Computed values

Compound & Case & Functional & Remark & Result \\
\hline
Ge(100)-(2×1), with one H on each dimer atom & reaction Ge-H* + BuSH → Ge-SBu* + H2 (BuSH = butanethiol), 1.28 nm² cell & ωB97M-V//r²SCAN+rVV10 & r2SCAN+rVV10 missed its lab check on barriers & Ea from the adsorbed state 2.19 eV; ETS − E(separated reactants) 1.70 eV \\
Si(111) with one F on each top Si atom & etch step (*Si)3Si• + NF3(g) → (*Si)3SiF + NF2(g) (the dangling bond taking F from NF3), lateral cell area of 1.15 nm² & HSE06-D3(BJ)//r²SCAN+rVV10 with a CCSD(T) cluster correction & this method missed its lab check on barriers; semilocal DFT tends to lower or remove radicals' barriers & intrinsic activation energy (relative to the adsorbed reactant) 0.39 eV; transition-state energy vs. reactants at infinite separation 0.27 eV; backward barrier from the adsorbed product state 3.60 eV; overall barrier including desorption (largest rise from any state to a later one) 0.39 eV \\
amorphous Si3N4 with 4.3 NH2 and 4.3 NH per nm², carrying the product of Mo(PhEt)2 → Mo(PhEt)* + PhEt & reaction Mo(PhEt)* + H2 → Mo(H2)* + PhEt (with further changes of bonds, with the co-reactant's H-H bond parted), lateral cell area: 1.16 nm² & rev-vdW-DF2//r²SCAN+rVV10 & not checked against measurements; a lower path may exist; its edge-sharing tetrahedra may be unusually reactive; one patch of a glass that a learned potential made; other bonds change too; the precursor's own reaction is doubtful; the saddle covers only part of the step; the slab has a lower form & Ea from the adsorbed state 1.55 eV; ETS − E(separated reactants) 1.43 eV \\
clean AlN(101̄0) & etch step *NH2 + *NH → *N + NH3(g) (NH3 forming from NH2 and a neighbouring NH; once the site has reacted with 3 HCl), lateral cell area of 0.93 nm² & RPBE//r²SCAN+rVV10 & not checked against measurements; the initial surface may have a lower form & reaction barrier 2.93 eV; backward barrier from the adsorbed product state 0.33 eV \\
monoclinic HfO₂(001) after amination to coverages of 3.8 nm⁻² bridging NH₂ and 3.8 nm⁻² bridging OH & reaction O-H* + SiMe3(NMe2) → O-SiMe3* + HNMe2 (SiMe3(NMe2) = (dimethylamino)trimethylsilane), lateral cell area: 1.06 nm² & ωB97M-V//r²SCAN+rVV10 & r2SCAN+rVV10 missed its lab check on barriers; a lower path may exist; the slab has a lower form & Ea from the adsorbed state 2.28 eV; ETS − E(separated reactants) 1.50 eV \\
α-cristobalite SiO2(101) with 4.9 NH2 per nm² & reaction N-H* + ZrCl4 → N-ZrCl3* + HCl (first ligand exchange), 1.63 nm² cell & rev-vdW-DF2//r²SCAN+rVV10 & r2SCAN+rVV10 missed its lab check on barriers; the surface is metastable, as it has a lower form & Ea (from the adsorbed state) 1.09 eV; relative energy of the TS (separated reactants = 0) -0.40 eV; backward activation energy from the adsorbed product complex 0.05 eV; overall energy barrier including desorption (largest rise from any state to a subsequent one) 1.34 eV \\
(100)-oriented β-ZrF₄ surface & ligand transfer F* + SiCl(CH3)3 → Cl* + SiF(CH3)3, which hands Cl to a top Zr atom (originally bonded to 6 F), lateral cell area of 1.54 nm² & RPBE//r²SCAN+rVV10 & r2SCAN+rVV10 missed its lab check on barriers; a lower path may exist & intrinsic activation energy (relative to the adsorbed reactant) 0.90 eV; transition-state energy vs. reactants at infinite separation 1.18 eV; backward barrier from the adsorbed product state 0.76 eV; overall barrier including desorption (largest rise from any state to a later one) 1.18 eV \\
(100) surface of Si₀.₅Ge₀.₅ in the 2×1 reconstruction with one H at each end of every dimer & etch step (*Si)2Ge(OH)2 + H2O(g) + H2O(g) → (*Si)Ge(OH)3 + *SiH + H2O(g) (H2O breaking the Ge-Si back bond, with a second H2O as the proton's relay; once the site has reacted with 1 H2O), Ge site with initial bond lengths Ge-O 1.79, 1.81 Å and Ge-Si 2.40, 2.41 Å, breaking the 2.40 Å bond, 1.22 nm² cell & HSE06-D3(BJ)//r²SCAN+rVV10 with a ωB97M-V cluster correction & r2SCAN+rVV10 missed its lab check on barriers; one random arrangement of the alloy & energy barrier from the adsorbed reactants to the transition state 2.41 eV; relative TS energy (separated reactants = 0) 1.40 eV; backward barrier from the surface-bound products 1.83 eV \\
GaN(0001) with adsorbed H & reaction SiH2(g) + H* → SiH3* (insertion in a surface bond) at a surface Ga atom, 75% H coverage of the top-layer atoms, lateral cell area 1.05 nm² & HSE06-D3(BJ)//r²SCAN+rVV10 & not checked against measurements & activation barrier from the adsorbed state 0.46 eV; activation energy of the reverse reaction 1.52 eV \\
otherwise H-covered Si(001)-2×1 & reaction SiHCl3(g) → SiHCl2* + Cl* (dissociative adsorption; SiHCl2 goes to the C atom and Cl to the Si atom) at the two atoms of one dimer (bare Si and bare C), 2.36 nm² cell & HSE06-D3(BJ)//r²SCAN+rVV10 & r2SCAN+rVV10 missed its lab check on barriers & activation barrier from the adsorbed state 0.14 eV; saddle-point energy relative to the separated reactants -0.42 eV; activation energy of the reverse reaction 2.41 eV; overall energy barrier (largest rise from any state to a later one) 0.14 eV \\
GaF₃(011̄2), fivefold site & ligand transfer F* + AlCl(CH3)2 → Cl* + AlF(CH3)2, which hands Cl to a top Ga atom (originally bonded to 5 F), lateral cell area of 2.01 nm² & HSE06-D3(BJ)//r²SCAN+rVV10 & r2SCAN+rVV10 missed its lab check on barriers; no saddle was found; the ligand ends on another atom & intrinsic activation energy (relative to the adsorbed reactant) 1.75 eV \\
amorphous Al₂O₃ with 7.2×10¹⁴ OH/cm² & reaction SiH2Cl2 → SiH2Cl* + Cl*, lateral cell area: 1.11 nm² & rev-vdW-DF2//r²SCAN+rVV10 & r2SCAN+rVV10 missed its lab check on barriers; includes a surface proton's move; one patch of a glass that a learned potential made; other bonds change too; the slab has a lower form & Ea from the adsorbed state 0.53 eV \\
HfAl₂O₅ (amorphous) & reaction Hf-O + H2O → Hf-OH + H-O of one molecule with one Hf-O bond, a single bond of length 2.07 Å selected for low TS energy, target Hf bound to 7 O, departing O bound to 2 Al plus 1 Hf at 103° and 104° from the bond & PBE0-D3(BJ) on r²SCAN+rVV10 geometries & barely checked against measurements; a learned potential made the glass; other bonds change too; probably about 0.2 eV too low, to judge by coupled cluster on molecules; the search is unsure in glasses with a metal; the attacked bond doesn't fully break & ETS − E(lowest state of the molecule beside the bond) 0.40 eV \\
clean TiN(100) & reaction C5H7O2* + H2 → Hacac + H* at a full inhibitor layer of acetylacetone (enol) (bound by Hacac → C5H7O2* + ½ H2; 3.4 per nm²), lateral cell area: 1.78 nm² & r²SCAN+rVV10 & this method missed its lab check on layers' densities and losses & Ea from the adsorbed state 1.22 eV; ETS − E(separated reactants) 0.98 eV; E(adsorbed products) − E(separated reactants) 0.97 eV; reaction energy from the separated reactants to the separated products 2.23 eV; byproduct desorption energy, E_des 1.26 eV \\
bare (110) face of tungsten & reaction BuNH2 → C4H10N* + H* (by C-H scission; BuNH2 = butylamine), lateral cell area: 1.13 nm² & optB88-vdW//r²SCAN+rVV10 & r2SCAN+rVV10 missed its lab check on barriers & Ea from the adsorbed state 0.69 eV; ETS − E(separated reactants) -0.96 eV \\